Crystal & Symmetry & Theory & Remark & E$_f$ [eV/atom] \\
\hline
Zn$_2$ZrN$_2$ & P$\bar{3}$m1 & DFT (r2SCAN) & - & -0.69 \\
Au$_5$Sn$_2$ & P4/mmm & hybrid DFT (HSE06) & doubtful: it includes the strain energy of another functional's geometry & 0.01 \\
MgTaAu$_2$ & P4/mmm & SevenNet-l3i5 (machine-learned potential) & - & -0.31 \\
Tl2HfBr6 & C2/m & hybrid DFT (HSE06) & - & -1.39 \\
TlNa2AsSe4 & #121 & hybrid DFT (HSE06) & - & -0.63 \\
Ga$_4$SiO$_4$ & I$\bar{4}$ & SevenNet-l3i5 (machine-learned potential) & - & -1.13 \\
Ba$_3$MgO$_4$ & R$\bar{3}$c & DFT (PBEsol) & - & -2.51 \\
SrAgPO4 & Cmcm & DFT (r2SCAN) & - & -2.37 \\
HfCl$_2$IBr & Pc & DFT (LDA) & doubtful: it includes the strain energy of another functional's geometry & -1.76 \\
VTiTaO$_6$ & P4$_2$nm & MS0 & doubtful: it includes the strain energy of another functional's geometry & -3.04 \\
2H-copper gallium oxide & - & DFT (r2SCAN) & - & -1.54 \\
Mo2Co2PtNi & P4/mmm & hybrid DFT (HSE06) & - & 0.45 \\
ScNiSn & P6$_3$mc & WC & doubtful: it includes the strain energy of another functional's geometry & -0.68 \\
MoIr & P4/mmm & DFT (PBEsol) & - & -0.30 \\
Ca3In2Al & Cmmm & DFT (r2SCAN) & - & -0.45 \\
Sn$_3$GeS$_2$Se$_6$ & Pm & r2SCAN+D3(BJ) & - & -0.40 \\
Sc2MgO4 & R3m & DFT (LDA) & - & -3.60 \\
Ti$_2$AgAl$_3$ & P3m1 & vdW-DF-C09 & - & -0.11 \\
Ir$_3$PtGa$_4$ & P4/mmm & vdW-DF2 & - & -0.23 \\
Ta$_2$P$_3$ & P$\bar{6}$m2 & PET-MAD-S 1.6 (machine-learned potential) & - & -0.77 \\
Cs$_2$KLa$_3$Te$_3$Se$_3$ & P1 & DFT (r2SCAN) & - & -1.92 \\
Ti$_2$GeSi & Pmma & hybrid DFT (HSE06) & - & -0.47 \\
CaRhAg & Imma & DFT (r2SCAN) & - & -0.31 \\
KCuC$_2$ & P4/mmm & SCAN & - & 0.20 \\
HfSnO$_4$ & Cmmm & DFT (r2SCAN) & - & -2.81 \\
RbKSc2S4 & P-6m2 & RPA@r2SCAN & - & -2.09 \\
CaPt$_3$ZnAl & P2/m & DFT (PBEsol) & - & -0.80 \\
Ge$_5$S$_2$Se$_3$ & R$\bar{3}$m & DFT (PBEsol) & - & -0.25 \\
Fr$_2$LuAgI$_6$ & Fm$\bar{3}$m & DFT (PBEsol) & - & -1.36 \\
RbMnSe$_2$ & I$\bar{4}$m2 & DFT (PBEsol) & - & -0.62 \\
VMoSiGe & Pmm2 & DFT (r2SCAN) & - & -0.13 \\
SrZnCuGe$_2$ & I$\bar{4}$m2 & hybrid DFT (HSE06) & - & -0.41 \\